Calculated properties

compound & space group & system & theory & remark & result \\
\hline
non-crystalline In-Ga oxide of metal composition In:Ga = 2:1 & - & O atom (neighbours Ga at 1.86 Å (which has 3 O), In at 2.06 Å (5 O), In at 2.11 Å (5 O); 2.39 Å from the defect) at an O vacancy (charge 0; the missing O was bonded to 2 In and 1 Ga; nearest metals Ga at 1.6 Å, In at 1.9 Å, In at 2.6 Å, Ga at 3.1 Å and In at 3.6 Å) & r2SCAN with a full core hole & such values missed their lab check; a learned potential made the glass & shift of the onset of the O K-edge absorption (relative to the same atom without the defect) -0.45 eV; shift of the centroid of the O K-edge absorption (relative to the same atom without the defect) -0.11 eV \\
the gas-phase oxidative addition RhCl(CO) + HF → RhHClF(CO) & - & - & transition-state theory with Eckart tunneling on PW6B95-D3(BJ)//ωB97X-D3(BJ) & the same calculation in ωB97M-V missed its lab check on rates; needs a change of spin, so may be far slower; another path, which needs no crossing of spins, may set the rate; may be far slower at low pressure & log10 of the rate constant in cm³ molecule⁻¹ s⁻¹ (100 °C, singlet path, high-pressure limit) -19.8; log10 of the rate constant in cm³ molecule⁻¹ s⁻¹ (200 °C, singlet path, high-pressure limit) -18.2; log10 of the rate constant in cm³ molecule⁻¹ s⁻¹ (300 °C, singlet path, high-pressure limit) -17.2; log10 of the rate constant in cm³ molecule⁻¹ s⁻¹ (400 °C, singlet path, high-pressure limit) -16.4 \\
*Hf(NH$_2$)Br$_4$ → *Hf(NH)Br$_4$ + *H on the Hf/N-terminated HfN(100) facet & - & - & RPBE//rev-vdW-DF2 & this method puts whole depositions too far uphill & reaction energy (each species adsorbed separately) -0.36 eV \\
Ge(111) surface with each topmost Ge atom bonded to one H atom & - & etch step (*Ge)3GeH + CF3(g) → (*Ge)3Ge• + CHF3(g) (CF3• taking H), cell area 1.25 nm² & rev-vdW-DF2//r2SCAN+rVV10 & not checked against measurements & adsorption energy before reaction (negative if bound) -0.14 eV; reaction energy (from the separated reactants to the separated products) -1.60 eV; reaction energy (from the separated reactants to the adsorbed products, before desorption) -1.72 eV; desorption energy of the gaseous product 0.12 eV \\
cyclo[CH(O)CHCHCHCH]* → C5H5* + O* on the Cu(111) surface & - & - & RPBE//rev-vdW-DF2 & not checked against measurements & reaction energy (each species adsorbed separately) -0.60 eV \\
Pt(111)-(2×2) with 0.25 ML of O in fcc sites & - & C atom (in C9H9O3Ru; bonded to 2 H, C and Ru; C-C 1.44 Å, C-Ru 2.21 Å) of the adsorbed product of the step Ru(dmbd)(CO)3 → C9H9O3Ru* + H* (Ru(dmbd)(CO)3 dissociates at a C-H bond of one of the diene's methyls; dmbd = 2,3-dimethylbutadiene), at a coverage of 0.94/nm² & r2SCAN ΔSCF on r2SCAN+rVV10 geometries & its lab check passed, but had no case like this; the program warned about the relaxation's electronic state; the product may have lower forms & core-level C 1s binding energy (from the Fermi level, calibrated to one measured line) 283.18 eV \\
polar o-phase (Pca21) HfO$_2$ (101) film with 8 layers of metal ions and vacuum on both sides & - & polar axis [001], (1×2) surface cell of 73 Å² with 1 × (OH⁻ adsorbed on the P+ surface, H⁺ on the P− surface) & LDA on r2SCAN+rVV10 geometries & not checked against measurements; includes the effect of the field from its faces' net charge; the bare film is only metastable & energy change from the bare film (per pair of charges put on the faces, taking up H2O, negative if favorable) -3.936 eV \\
binding of Br⁻ to [RuBr(H$_2$O)$_5$]²⁺ in aqueous solution to form [RuBr$_2$(H$_2$O)$_4$]⁺ and H$_2$O & - & - & PBE0-D3(BJ)/SMD//B3LYP-D4 with no outer waters & the same calculation in ωB97M-V/SMD missed its lab check; the method's mean absolute error on like measurements is 10.0 log units & log10 of the binding constant at 25 °C 12.1 \\
amorphous In-Zn oxide (In:Zn = 1:1) & - & Zn atom (neighbours O at 1.85, 1.93 and 2.02 Å; H at 1.86 Å; nearest metal Zn at 2.84 Å; 1.86 Å from the defect) at an O vacancy holding one H (charge +1; as H on metal; the missing O was bonded to 1 In and 3 Zn; nearest metals In at 1.8 Å, Zn at 2.1 Å, Zn at 2.3 Å, Zn at 3.1 Å and Zn at 3.3 Å) & r2SCAN ΔSCF & not checked against measurements; a learned potential made the glass; includes a lasting rearrangement of the glass; without the cell's charged background, about 0.2 eV higher per unit of positive charge & core-level Zn 2p binding-energy shift (relative to its element's mean in the defect-free film) 0.19 eV \\
non-crystalline Ga-Zn oxide of metal composition Ga:Zn = 2:1 & - & Zn atom (bonded to 4 O; 3.28 Å from the defect) at an O vacancy holding two H (charge +2; as one H on metal and a hydroxyl; the missing O was bonded to 2 Ga and 2 Zn; nearest metals Ga at 1.9 Å, Zn at 1.9 Å, Ga at 2.4 Å, Zn at 2.5 Å and Zn at 3.3 Å) & LAK on r2SCAN geometries & such values missed their lab check; a learned potential made the glass; the sign means little, as η is near 1 & quadrupole coupling C_Q of ⁶⁷Zn 16.9 MHz \\
wurtzite GaN & P6$_3$mc & $\mathrm{Ca_{Ga}}$–$\mathrm{Mn_{Ga}}$ center, charge 0, spin 3/2, about Cs symmetry, nucleus: Ga with 4 N at 1.93 to 1.95 Å, 3.23 Å from the atom with the most spin, mean of 2 alike & r2SCAN on HSE06 geometries & - & net spin on the atom (in its Voronoi cell) 0.015 electrons \\
dissociation of AlH(CH$_3$)$_2$* into AlH(CH$_3$)* and CH$_3$* on the Al/Rh-terminated RhAl(110) surface precovered with 15.8 Rh atoms per nm² & - & supercell area of 1.01 nm² & RPBE//rev-vdW-DF2 & a bond is so stretched that an adsorbate may be little more than its pieces; a pose with a barely broken bond is lower; an adsorbed state may be short-lived; the barrier may be far too high, as the top wasn't joined to the reactant; no saddle, as the path falls straight to the products & energy of the proposed path's top above the separately adsorbed products 0.59 eV \\
β-Ga$_2$O$_3$ & C2/m & $\mathrm{Be_{Ga}}$, charge +1, spin 1, on the Ga site with 4 O at a mean 1.84 Å, about C1 symmetry, nucleus: O with 1 Be at 1.73 Å and 2 Ga at 1.93 to 2.13 Å, 2.67 Å from the atom with the most spin & r2SCAN on HSE06 geometries & a lower, rearranged state exists & quadrupole coupling eQVzz/h of ¹⁷O -8.10 MHz; net spin on the atom (in its Voronoi cell) 0.659 electrons \\
beta-Si$_3$N$_4$ & - & $\mathrm{Se_{N}}$, charge -2, spin 1/2, on the N site with 3 Si at a mean 1.74 Å, about C1 symmetry, nucleus: Si with 3 N at 1.78 to 1.85 Å and 1 Si at 2.45 Å, 3.03 Å from the atom with the most spin & DD-PBE0 on HSE06 geometries & this charge is never the stable one; the isotropic part lacks core polarization & isotropic ²⁹Si hyperfine coupling a 20.1 MHz; axial ²⁹Si hyperfine coupling b (A∥ = a + 2b) -9.03 MHz \\
non-crystalline In–Ga–Zn oxide with [In]:[Ga]:[Zn] = 3:1:1 & - & O atom (bonded to 3 In at 2.05 to 2.28 Å), quenched sample no. 5, free of defects & r2SCAN with semicore states & such values missed their lab check; a learned potential made the glass & quadrupole coupling C_Q of ¹⁷O 3.37 MHz \\
amorphous CaMgSi2O6 & - & one triplet O2 molecule, at one cell's bottleneck, in a ring of 2 Ca, 4 Si and 6 O atoms, centred 1.47 Å from the nearest atom of the undisturbed glass, closest contact O to O 2.34 Å, at the transition state & r2SCAN+rVV10 & a learned potential made the glass; bonds of the glass change; the search can miss sites where the gas takes an electron or reacts & Bader charge of the molecule -0.15 e; share of the free molecule's spin that stays on it 0.93; bond length in the molecule 1.242 Å; largest displacement of an atom of the glass 1.82 Å; strain energy of the glass 1.33 eV \\
zircon (ZrSiO$_4$) & - & vanadium substitutional on Zr & r²SCAN & - & local moment on the V atom (charge -2, in its PAW sphere) 2.64 μB \\
amorphous Ga-Zn oxide (Ga:Zn = 5:1) & - & O atom (bonded to 2 Ga and 1 Zn; 3.74 Å from the defect) at interstitial H (charge -1; as a hydroxyl; nearest metals Ga at 2.2 Å, Zn at 2.5 Å, Ga at 2.5 Å, Ga at 2.7 Å and Ga at 3.1 Å) & LAK on r2SCAN geometries & such values missed their lab check; a learned potential made the glass; metals trap two of the electrons; includes a lasting rearrangement of the glass & quadrupole coupling C_Q of ¹⁷O -4.58 MHz \\
h-BN & P6$_3$/mmc & $\mathrm{Mg_{B}}$–$\mathrm{V_{N}}$ center, at the measured lattice, charge -1, spin 1/2, about Cs symmetry, nucleus: N with 3 B at 1.44 to 1.45 Å, 3.28 Å from the atom with the most spin, mean of 2 alike & HSE & - & net p spin on the atom (in its PAW sphere) 0.004 electrons \\
triply charged cation [Cr(C$_3$H$_4$N$_2$)$_2$(H$_2$O)$_4$]³⁺ in water & - & octahedral, quartet, ligand bound by 2 ring N, protonated at ring N ×2; ligand, in any protonation state: imidazole & B3LYP-D4/C-PCM with no outer waters & - & bond length from Cr to the ligand's ring N 2.010 Å; shortest bond length from Cr to water 2.008 Å; longest bond length from Cr to water 2.037 Å \\
wurtzite AlN & P6$_3$mc & $\mathrm{N_{i}}$–$\mathrm{N_{i}}$ center, charge -1, spin 1/2, about C1 symmetry, nucleus: N with 4 Al at 1.82 to 1.95 Å, 2.39 Å from the atom with the most spin & r2SCAN on HSE06 geometries & - & quadrupole coupling eQVzz/h of ¹⁴N -1.12 MHz; net spin on the atom (in its Voronoi cell) 0.056 electrons \\
thermal ALD of iridium films on Ir(111) from IrH(CO)$_4$, with H$_2$ as the second reactant & - & doses: 10 Pa for 2 s then 100 Pa for 10 s, with 5 s purges & a mean-field microkinetic model on rev-vdW-DF2 (worse than guessing on published processes) & this model missed its lab check; the model has no sink for the precursor's carbon, so any that stays limits growth; unlimited, CVD-like growth from an endless supply of gas & net Ir growth per cycle (100 °C) 4.3 atoms/nm² \\
surface step MoO$_2$I$_2$* + Al* → MoO$_2$I* + AlI* on an Mo(110) slab carrying 14.3 preadsorbed Al atoms per nm² & - & supercell area of 1.12 nm² & r2SCAN+rVV10//rev-vdW-DF2 & the same calculation in rev-vdW-DF2 missed its lab check on clean surfaces' barriers; only an estimate, as no saddle converged & energy of the transition state less that on the clean surface, both relative to the gas 2.41 eV \\
Al(CH$_3$)$_3$* → Al(CH$_3$)$_2$* + CH$_3$* on Cp-precovered (3.7 nm⁻²) Al/Ni-terminated NiAl(110) & - & supercell area of 1.64 nm² & harmonic transition-state theory on RPBE//rev-vdW-DF2 & an adsorbed state may be short-lived; the barrier may be too high, as the path starts above the reactants' lowest state; the saddle has no imaginary mode on a rigid slab; the saddle is mainly another motion than the bond's breaking & log10 of the backward rate constant in s⁻¹ (300 °C, per site at unit coverages) 3.8 \\